Calculated properties

the gas-phase reaction Pt(CH3)2(cod) → Pt(cyclo[CH2CH2CHCHCH2CHCHCH])(CH3) + CH4 (cod: 1,5-cyclooctadiene) was studied in transition-state theory on ωB97M(2)//PBE0-D3(BJ) with Lindemann falloff (remark: the same calculation in ωB97M-V missed its lab check on main-group rates; a bond opens before this saddle, over an unknown barrier), where its lg(k_upper / s⁻¹) at 300 °C, 100 Pa of N2 equals -7.4.

Within a collision-limit estimate on ωB97M(2)//PBE0-D3(BJ), the gas-phase reaction HfF2 → HfF + F (remark: not checked against measurements; spin-orbit coupling is treated only roughly) is found to have a log₁₀ of the upper-bound high-pressure-limit rate coefficient in s⁻¹ at 200 °C of -56.3, a log₁₀ of the upper-bound high-pressure-limit rate coefficient in s⁻¹ at 300 °C of -43.7 and a log₁₀ of the upper-bound high-pressure-limit rate coefficient in s⁻¹ at 400 °C of -34.8.

Within LAK + Boltzmann transport with a constant mean free path, YPdIn (space group P-62m, no. 189) (r²SCAN geometry) (remark: the same calculation in r2SCAN missed its lab check; may not be converged; so anisotropic that a polycrystal's value can lie far from the mean) is found to have an ordinary R_H (B ∥ a, B → 0, 295 K) of 0.338 ×10⁻¹⁰ m³/C, an ordinary weak-field Hall coefficient at 295 K with the field along the c axis (negative for electron-like carriers) of 7.67 ×10⁻¹⁰ m³/C and a 295 K ordinary Hall coeff. (low field, avg. over directions, − for electrons, + for holes) of 2.78 ×10⁻¹⁰ m³/C.

an isolated pair of neutral P and Pd atoms (lowest electronic state found, spin-unrestricted) was studied in scalar-relativistic r²SCAN, where its number of excess majority-spin electrons at a distance of 2 Å equals 3.

the gas-phase reaction Sn(NEtMe)2 → Sn(NEtMe) + NEtMe was studied in PBE0-D3(BJ) (remark: not checked against measurements), where its enthalpy of bond dissociation at 298 K equals 236.8 kJ mol⁻¹ and its ΔS of reaction at T = 298 K and p = 1 bar equals 206 J/(mol K).

An O atom (bonded to 2 Ga and 1 Zn at 1.84 to 1.97 Å) in amorphous ternary oxide containing gallium and zinc in a mole ratio of 2 to 1 (quenched structure 2, no defects) was studied in LAK on r²SCAN geometries (remark: such values missed their lab check; a learned potential made the glass), where its electric quadrupole coupling constant C_Q of the O-17 nucleus equals 5.00 MHz.

A Cu-on-Hf substitution (Cu_Hf) in ordered Hf0.5Zr0.5O2 (space group Pc, no. 7) (polar orthorhombic phase, Hf and Zr in alternate (001) planes, charge -1, spin 1, about C1 symmetry, nucleus: Hf with 7 O at 2.03 to 2.32 Å, 3.71 Å from the atom with the most spin) was studied in DD-PBE0 on HSE06 geometries (remark: hardly checked against measurements for such a metal; the isotropic part lacks core polarization), where its isotropic component of the ¹⁷⁷Hf hyperfine tensor equals 1.93 MHz and its ¹⁷⁷Hf dipolar HFC A_dip (A∥ = A_iso + 2A_dip) equals 0.61 MHz.

gaseous CH2SiMe3 (name: trimethylsilylmethyl radical) was studied in ωB97X-D3(BJ), where its minimum bond length d_min(Si–C) equals 1.852 angstrom, its maximum Si–C bond length equals 1.874 angstrom, its minimum bond length d_min(C–H) equals 1.097 angstrom and its maximum C–H bond length equals 1.102 angstrom.

an O vacancy in an O-enriched stack of amorphous SiO2 between W(110) electrodes, 1.8 extra O per nm² (mixed Si/W site (1 Si, 2 W), 1.7 Å from the electrode's outermost plane at interface 2, 8.8×10¹³ cm⁻²) was studied in PBEsol (remark: one site in one model; includes a wider rearrangement of the stack; only its sign was checked against measurements), where its electron barrier shift (positive for an increase in effective work function) equals 0.09 eV.

The [11-2]-oriented open step edge on the (111) face of NiSi2 (fluorite structure, unreconstructed, terrace ending in a whole Si-Ni-Si layer, one layer high, from the vicinal (021) surface with terraces 3.8 Å wide, second lowest-energy edge termination in PBEsol at midway chemical potentials, whose least coordinated atom is Ni with 4 neighbours, with 1 fewer Si atom per period than the crystal and its terraces would have, for the Ni atom with 4 neighbours within 2.80 Å) was studied in PBEsol, where its atomic shift from the bulk-truncated position perpendicular to the vicinal plane (positive toward the vacuum) equals -0.24 angstrom, its average relative bond-length change Δd/d_bulk equals -4.6 % and its occupied d-band center relative to the Fermi level equals -2.23 eV.

Within ωB97X-D3(BJ), gaseous Si(nPr)(OMe)2 (name: dimethoxo(propyl)silicon) is found to have a lowest single-ligand methoxide spin population (Hirshfeld analysis) of 0.09 and a highest single-ligand methoxide spin population (Hirshfeld analysis) of 0.10.

the gas-phase dissociation n-C5H12⁺ → nPr + C2H5⁺ (parent molecule: pentane) was studied in ωB97M-V//ωB97X-D3(BJ) (remark: not checked against measurements), where its 0 K dissociation energy equals 1.69 eV.

Pca2₁ Hf0.5Zr0.5O2 with an uncompensated oxygen-vacancy concentration of 3.12% of the O sublattice (ε_biax = 0%, (001) film, one Hf16Zr16O62 SQS, monodomain, axes: 1 long, 3 along P (P = 0 in fluorite)) was studied in PBEsol (remark: not checked against measurements), where its elastic tensor component C11 equals 374 GPa, its elastic tensor component C22 equals 370 GPa, its elastic tensor component C33 equals 339 GPa, its elastic tensor component C23 equals 121 GPa, its elastic tensor component C13 equals 114 GPa and its elastic tensor component C12 equals 152 GPa.

the reaction Rh(C2H5)Cl2* → RhCl2* + C2H5* on Al/Rh-terminated RhAl(110) was studied in rev-vdW-DF2 (remark: this method puts whole depositions too far uphill), where its reaction energy at infinite separation of the adsorbed species equals -0.07 eV.

Within r2SCAN, interstitial F (F_i) in Mo3Si (space group Pm-3n, no. 223) (P_F2 = 1 bar, solid solution only, compounds not considered) (remark: not checked against measurements) is found to have a log10 of the fluorine solubility (atoms per host atom) at 100 °C of -30.9, a log10 of the fluorine solubility (atoms per host atom) at 400 °C of -18.9 and a log10 of the fluorine solubility (atoms per host atom) at 800 °C of -13.2.

Within r2SCAN, an O atom (bonded to 2 In and 1 Zn; to 2 In and 2 Zn without the defect; 1.79 Å from the defect) at an O vacancy (charge 0; the missing O was bonded to 3 In and 1 Ga; nearest metals In at 1.9 Å, In at 2.0 Å, In at 2.5 Å, Ga at 2.5 Å and Ga at 2.9 Å) in amorphous InGaZnO4 (remark: such values missed their lab check; a learned potential made the glass) is found to have an electric quadrupole coupling constant C_Q of the O-17 nucleus of 4.29 MHz and an asymmetry η_Q of the quadrupole coupling tensor of 0.59.

F hopping between interstitial positions in Nb (path: the lowest for long-range travel) was studied in RPBE (remark: an unconfirmed saddle; the same calculation in PBEsol missed its lab check), where its migration volume (positive if pressure raises the barrier) equals 1.9 Å³, its biaxial strain sensitivity of the activation energy for migration, (110) plane, tension positive, signed minimum over orientations equals -20 meV/%, its strain derivative of the migration barrier for biaxial strain in the (110) plane (tensile positive), maximum over orientations equals 10 meV/%, its lowest (signed) strain coefficient of the migration energy among orientations, under uniaxial tension along [100] equals -17 meV/% and its largest (most positive) strain coefficient of the migration energy among orientations, under uniaxial tension along [100] equals 17 meV/%.

Within harmonic transition-state theory on r²SCAN+rVV10//rev-vdW-DF2, the reaction Ti(CH3CH(CH3)O)(NH2)* → Ti(CH3CH(CH3)O)* + NH2* on N/Ti-terminated TiN(100) (remark: the same calculation in rev-vdW-DF2 missed its lab check on barriers) is found to have a lg(k_fwd/s⁻¹) at 200 °C of -9.4, a lg(k_fwd/s⁻¹) at 300 °C of -5.5, a lg(k_fwd/s⁻¹) at 400 °C of -2.8 and a log10 of the reverse rate constant in s⁻¹ at 300 °C, per site at unit coverages of 10.4.

A Ga atom (bonded to 4 O at 1.82 to 1.85 Å) in amorphous ternary oxide containing indium and gallium in a mole ratio of 3 to 1 (quenched structure 4, no defects) was studied in r2SCAN (remark: such values missed their lab check; a learned potential made the glass), where its C_Q(⁷¹Ga) equals 8.6 MHz and its asymmetry η_Q of the quadrupole coupling tensor equals 0.89.

an unsupported 12-cation-layer (101) slab cleaved from ferroelectric o-ZrO2 (Pca21) (polarization along the c axis, (1×2) surface cell, 1 O²⁻ added to the positive side and 1 removed from the negative side per 74 Å²) was studied in r²SCAN+rVV10 (remark: not checked against measurements), where its relaxation of the metal-layer spacing d_7,8 compared with the bulk crystal (first layer on the positive side of the polarization) equals -0.3 %, its relaxation of the metal-layer spacing d_8,9 compared with the bulk crystal (first layer on the positive side of the polarization) equals 0.3 %, its relaxation of the metal-layer spacing d_9,10 compared with the bulk crystal (first layer on the positive side of the polarization) equals -0.4 %, its relaxation of the metal-layer spacing d_10,11 compared with the bulk crystal (first layer on the positive side of the polarization) equals 3.7 % and its relaxation of the metal-layer spacing d_11,12 compared with the bulk crystal (first layer on the positive side of the polarization) equals -8.2 %.

Within r²SCAN on r²SCAN+rVV10 geometries, reacted F2 (split into 2 × F (on Ir)) on Ir(111) with a quarter monolayer of O adsorbed at fcc hollows in a (2×2) pattern (adsorbed at a surface density of 0.98 × 10¹⁴ per cm²) (remark: other products may be lower) is found to have an electron work function (EWF) with adsorbate of 6.50 eV.

The mean line of the regular Hf atoms inside the amorphous HfSiO4 in a stack of HfSiO4 film on the Si(001) substrate was studied in PBEsol on HSE06 geometries (remark: one small model of the interface; the frozen core made Hf's shifts 21% too large in test molecules), where its standard deviation of the initial-state Hf 4f core-level shift across atoms equals 0.38 eV.

CH3C(O)CHCCH on the Sc/Si-terminated ScSi(010) surface (c < a < b setting) was studied in rev-vdW-DF2 (remark: this method missed its lab check; the program warned about an electronic state), where its E_f [CH4(g)/H2O(g)/H2(g) reference] equals 3.93 eV.

Within PBE0-D3(BJ)//ωB97X-D3(BJ), the gas-phase dissociative ionization e⁻ + Ti(NHMe)4 → Ti(NHMe)3 + NHMe⁺ (rearranged) + 2 e⁻ (remark: not checked against measurements) is found to have a reaction threshold energy from thermochemistry at 0 K of 9.45 eV.